Computed values

GaN:As (wurtzite, 4.17% of anion sites substituted), unstrained Ga48N46As2 supercell by r²SCAN+rVV10 => average Bader charge per Ga atom 1.63 e, average Bader charge per N atom -1.66 e, average Bader charge per As atom -1.06 e
planar-constrained hexagonal h-GaN with 8.33% of the cations replaced by Mg and 8.33% by Hf, εxx = εyy = +2% referred to the wurtzite phase's (0001) plane, one SQS realization, Ga40Mg4Hf4N48 by r²SCAN+rVV10 => average Bader charge per Ga atom 1.69 e, average Bader charge per Mg atom 1.71 e, average Bader charge per Hf atom 2.36 e, average Bader charge per N atom -1.75 e